Computed values

- LiFe2Co3O8 in R3m: PBE+U maximum local spin moment 4.250 μB